First-principles data

ZrTaC (space group C2/m)
functional: AM05
calculated VBM–CBM gap: 0.00 eV

HfTa5Mo6 (space group Immm), (001) face, thickness t = 20.4 Å
functional: HSEsol
calculated VBM–CBM gap: 0.00 eV

Sr2RhH5 (space group I4mm)
functional: r2SCANh
calculated VBM–CBM gap: 1.25 eV

RuNi2Cu (space group R3m), (11-20) face, thickness t = 5.1 Å
functional: PBEsol+DMFT
calculated VBM–CBM gap: 0.00 eV

FeBi2 (space group I4/mcm), (101) surface, 10.9 Å film
functional: DFT (PBEsol)
calculated VBM–CBM gap: 0.00 eV

Rh3Al4 (space group R-3m), (0001) surface, 6.7 Å film
functional: r2SCAN meta-GGA
calculated VBM–CBM gap: 0.00 eV

TiMn2O6 (space group P-31m), (10-10) surface, 12.4 Å film
functional: HSE06 hybrid DFT
remark: not the ground state
calculated VBM–CBM gap: 1.51 eV

ZrCo4Ge6 (space group I-42m), (001) face, thickness t = 4.3 Å
functional: HSE06 hybrid DFT
calculated VBM–CBM gap: 0.00 eV

Mg2InAsN4 (space group Pmn21)
functional: r2SCAN meta-GGA
calculated VBM–CBM gap: 2.15 eV

TiNb4Mo5 (space group P4/mmm), (101) face, thickness t = 12.5 Å
functional: rVV10
calculated VBM–CBM gap: 0.00 eV

NpS2 (space group P4/nmm), (001) face, thickness t = 7.5 Å
functional: HISS
calculated VBM–CBM gap: 0.00 eV

LiPoO2Br (space group P21/m)
functional: r2SCAN+D3(BJ)-ATM
calculated VBM–CBM gap: 3.69 eV

Sb3AsS6 (space group Pmc21), sheet, 2 layers
functional: vdW-DF2
calculated VBM–CBM gap: 0.90 eV

ZrMnP (space group Pnma), (010) face, thickness t = 7.2 Å
functional: HSE06 hybrid DFT
calculated VBM–CBM gap: 0.00 eV

TiRhAs (space group P-62m), (10-10) face, thickness t = 5.6 Å
functional: r2SCAN+SOC
calculated VBM–CBM gap: 0.00 eV

NiAl5 (space group P-3m1), (10-10) surface, 9.8 Å film
functional: r2SCAN meta-GGA
calculated VBM–CBM gap: 0.00 eV

BaPb4Se5 (space group Immm)
functional: HSE06 hybrid DFT
calculated VBM–CBM gap: 1.51 eV

ordered Rb2K4Sb0.5As0.5Bi (space group Imm2)
functional: HSE06 hybrid DFT
calculated VBM–CBM gap: 0.42 eV

ordered Sc2Se1.5Te1.5 (space group C2/m)
functional: HSE03
calculated VBM–CBM gap: 0.83 eV

PdAu3In2 (space group C2/m), (100) face, thickness t = 5.9 Å
functional: HSE06 hybrid DFT
calculated VBM–CBM gap: 0.00 eV

Mg2Tl (space group P-62m), (10-10) surface, 7.0 Å film
functional: HSEsol
calculated VBM–CBM gap: 0.00 eV

LaAg2Al2 (space group I4/mmm), (100) face, thickness t = 4.5 Å
functional: HSE06 hybrid DFT
calculated VBM–CBM gap: 0.00 eV

FePdSb4 (space group P21/c), (010) surface, 12.7 Å film
functional: WC
calculated VBM–CBM gap: 0.00 eV

Cu2W2O7 (space group P-1)
functional: HSE06 hybrid DFT
calculated VBM–CBM gap: 1.79 eV